1. dissociation of adsorbed MoO<sub>2</sub>I<sub>2</sub> into adsorbed MoO<sub>2</sub>I and I on O-precovered Mo(321) (10.8 O atoms per nm²), slab area 1.11 × 10⁻¹⁴ cm² per cell: RPBE//rev-vdW-DF2 (remark: the layer rearranges into a higher form than its reference, and a lower one may exist; it may split as it lands) activation barrier from the adsorbed reactant 0.30 eV
2. the reaction HCHO* → HCO* + H* on Ru(0001) precovered with 5.9 C2H5 per nm², 1.02 nm² cell: RPBE//rev-vdW-DF2 (remark: the reactant is unbound in this method, so this means little) activation barrier from the adsorbed reactant 0.29 eV
3. the reaction CH3CH2OH* → CH2CH2OH* + H* on Rh(111) precovered with 3.0 CH2CHCH2 per nm², 1.01 nm² cell: rev-vdW-DF2 (remark: this method missed its lab check on clean surfaces' barriers) activation barrier from the adsorbed reactant 0.88 eV, reverse activation barrier from the separately adsorbed products 0.67 eV
4. HCOOH* → COOH* + H* on acac-precovered Ir(111) (1.9 acac/nm²), 1.61 nm² cell, acac: acetylacetonate: optB88-vdW//rev-vdW-DF2 (remark: the same calculation in rev-vdW-DF2 missed its lab check on clean surfaces' barriers) activation barrier from the adsorbed reactant 0.56 eV, reverse activation barrier from the separately adsorbed products 1.34 eV